Calculated properties

trigonal Hf4 Nb1 S8 Te2 [P3m1], +1% uniaxial strain along [11-20] | rVV10 | cell volume per atom 24 Å3/atom
monoclinic Mo1 Si2 Zr2 [C2/m] | MACE-MPA-0 (machine-learned potential) | cell volume per atom 18 Å3/atom